Calculated properties

| Crystal | Case | Functional | Remark | Integrated IR absorption intensity per cell, polarised along the surface normal [km/mol] |
|---|---|---|---|---|
| β-Si$_{3}$N$_{4}$(0001) with 6.0 NH$_{2}$/nm² and 6.0 NH/nm² | band of the scissor of NH2 bonded to Si (one mode per cell) at the reacting site before the step N-HfCl3* + NH3 → N-HfCl2(NH2)* + HCl (earlier: HfCl4 binds at N-H and loses Cl as HCl), 1.5 nm² surface cell | rev-vdW-DF2 | not checked against measurements | 18 |